Simulation summary

Within evGW@r2SCAN, gamma-InSe in R3m (-2% uniaxial strain along [1-100]) is found to have a calculated VBM–CBM gap of 1.68 eV. Measurements on unstrained InSe (γ, R3m) find a band gap of 1.25 eV (single crystal, 298 K, PL peak energy, exfoliated multilayer flake about 20 nm thick, photoluminescence). TaNbCo4Al6 in I4/mmm was studied in HSE06, where its calculated VBM–CBM gap equals 0.00 eV. Within r2SCAN0+SOC, Cd8S6TeSe in Pm (on the lattice of Hg8S6TeSe) is found to have a calculated VBM–CBM gap of 2.73 eV. MgYZn2In in F222 was studied in HSE06, where its calculated VBM–CBM gap equals 0.00 eV.